DFT results

Within SCAN+rVV10, In in Im-3m is found to have an electronic DOS in a window of about ±0.2 eV centered on the Fermi energy of 0.444 states/eV per atom and an avg. Fermi velocity vF of 15.64 10⁵ m/s.